Ca<sub>2</sub>MnSbO<sub>6</sub> (P-1, triclinic) by HSE06 → calculated band-gap energy 2.4 eV